Computed values

TbDyC4 (C2/m, #12)
functional: r2SCAN meta-GGA
volume: 14 Å³/atom

NdGaTe2 (P21/m, #11)
functional: r2SCAN meta-GGA
mass density: 6.78 g/cm^3
E_compound − E_competing phases: 40 meV per atom